Simulation summary

r²SCAN predicts that monoclinic Ag2ScAsS4 in P2/m, no. 10 has an average As-site bond length (6 nearest neighbors) of 2.593 Å.

GGA-PBEsol predicts that rhombohedral BiBa2AsO6 in R-3, no. 148 (keeping the Ba2BiSbO6 lattice) has an average As-site bond length (6 nearest neighbors) of 1.914 Å.